First-principles data

MACE-MPA-0 (machine-learned potential) gives Ta substituting for vanadium (Ta_V) in VMo2S4 in P-1 (1-in-4 replacement) a ΔE_sub of 0.3 eV. r2SCAN predicts that Cu substituting for Ir (14-fold site) in Mg2Ir5ZnB2 in P4/mbm (1 in 20) (remark: doubtful) has a ΔE_sub of 0.6 eV. vdW-DF2 predicts that La substituting for Ba (LaBa) in Ba2CuO3 in Immm (1-in-10 replacement) (remark: doubtful: it includes the strain energy of another functional's geometry) has a ΔE_sub of -1.8 eV. PBEsol predicts that Ta substituting for Mo in W7Mo in R-3m (1 in 4) (remark: doubtful) has a ΔE_sub of -0.5 eV. PBEsol gives Cs substituting for Rb (CsRb) (next to 1 S and 5 Se) in Rb2Sb2SSe3 in P1 (1-in-8 replacement) a ΔE_sub of 0.0 eV. r2SCAN+SOC gives Sb substituting for Sn (SbSn) (12-fold site) in ZrTi6Sn4 in C2/m (1-in-12 replacement) (remark: doubtful: it includes the strain energy of another functional's geometry) a ΔE_sub of -0.5 eV. PBEsol gives In substituting for Mg (InMg) in MgPtAgGa in F-43m (1-in-8 replacement) (remark: doubtful) a ΔE_sub of 1.0 eV. MACE-MPA-0 (machine-learned potential) predicts that Cd substituting for Cu (CdCu) in Cu2GeS3 (copper germanium sulphide) in Imm2 (1-in-10 replacement) has a ΔE_sub of 0.0 eV. MACE-MPA-0 (machine-learned potential) gives vanadium substituting for W in TaW2Mo5 in I4/mmm (1-in-8 replacement) a ΔE_sub of -0.2 eV. PBEsol gives Pt substituting for Fe (PtFe) in Ta4FeP in P4/mcc (1-in-4 replacement) a ΔE_sub of -0.5 eV. PBEsol predicts that Sb substituting for Cd in SnCdSe2 in P4/mmm (1 in 8) has a ΔE_sub of 1.0 eV. PBEsol gives Cl substituting for S (ClS) (site 2 of 6) in a sheet of W4MoS6Te4 (1-in-18 replacement) (remark: doubtful) a ΔE_sub of 1.3 eV.